compound; system; method; remark; result
oxygen vacancy near the GeO2/Ge(111) interface; 0.6 Å deep in the a-GeO2 layer measured from interface 1, bonded to 2 Ge; HISS; "one site in one model; one charge is only metastable; not converged with the cell's size; the same calculation in HSE06 missed its lab check"; "transition level above valence band of Ge (+2/+1) -0.29 eV; transition level above valence band of Ge (+2/0) -0.75 eV"
an O vacancy with added 2 F near the interface of HfO2 on Ge(001); 0.4 Å into the amorphous HfO2 from interface 1, the upper (001) face of Ge against HfO2; r2SCAN; "one site in one model; one charge is only metastable; includes a wider rearrangement of the stack; the same calculation in HSE06 missed its lab check"; "transition level above valence band of Ge (0/-1) 0.59 eV; transition level above valence band of Ge (0/-2) 0.52 eV; transition level above valence band of Ge (-1/-2) 0.44 eV"